{"formula": "oxygen atom at a regular site near the amorphous HfO₂/amorphous In₃GaZn₂O₈ interface", "case": "1.2 Å into the amorphous HfO2 from interface 2, total charge +1, reaction: O-H → H on another O, sought towards the channel's middle", "xc": "HISS", "remark": "one path at one site in one model; not checked against measurements", "forward barrier height [eV]": 0.37, "backward barrier [eV]": 0.10, "reaction energy ΔE_r (E_FS − E_IS) [eV]": 0.27}
{"formula": "MoH2Cp2 adsorbed on Mo(110) precovered with 11.4 NH per nm²", "case": "1.75 nm² cell", "xc": "RPBE//rev-vdW-DF2", "remark": "the same calculation in rev-vdW-DF2 missed its lab check on clean surfaces; it may split as it lands", "E_ads (negative if bound) [eV]": 0.34}